Simulation summary

Task: estimate the HSE06+D3(BJ) result for Mo substituting for Al near the interface of amorphous Al2O3 on single-layer MoS2 (5.0 Å into the amorphous Al2O3 from interface 1, at a site bonded to 4 O) (remark: one site in one model; this method missed its lab check).
Answer: isotropic Mo-95 hyperfine coupling of the atom with the most spin (charge state +1) 76.7 MHz